Q: What does r2SCAN give for trigonal CdZn2SeTe2 (P3m1, #156)?
A: The lowest optical phonon at the zone centre (negative if imaginary) is 31.24 cm⁻¹.

Q: What does HSE06 give for Heusler TiCo2Al (Fm-3m) (remark: doubtful)?
A: The net moment is 0.25 μB/atom.
In experiments on TiCo2Al (Fm-3m), the saturation moment per atom is 0.177 μB (at 4.2 or 5 K).

Task: estimate the r2SCAN result for trigonal Ga3AlPAs3 (P3m1, #156) (biaxial ε∥ = +2%, (10-10) plane).
Answer: volume 22.8 Å³/atom

Task: estimate the PBEsol result for triclinic BaBiSe3 (P-1, #2).
Answer: density 6.194 g/cm³, mean distance to the nearest neighbour 2.887 Å, lattice constant a 6.523 Å, lattice constant b 7.425 Å, lattice constant c 7.619 Å and mean distance from the Se site to its 2 nearest neighbours 2.831 Å

Task: estimate the PBEsol result for tetragonal Al4W5 (I4/mmm, #139).
Answer: volume 15.4 Å³/atom

Q: What does r2SCAN give for rhombohedral CaRuPb2O6 (R3, #146) (R3-type order, 43% pairs of dissimilar atoms)?
A: The density of states within about 0.4 eV of the Fermi level is 0.174 states/eV per atom, the spin polarisation near the Fermi level is 57.45 %, the largest spin moment on one atom is 1.459 μB and the energy relative to the R-3 order with 57% unlike pairs is 32.93 meV/atom.

Q: What does HSE06 give for MgTaPdAu (P4mm)?
A: The calculated band gap is 0.00 eV.

Q: What does PBEsol give for orthorhombic CrPt3As2 (Ibam, #72) (remark: not the ground state)?
A: The lowest optical phonon at the zone centre (negative if imaginary) is -26.99 cm⁻¹.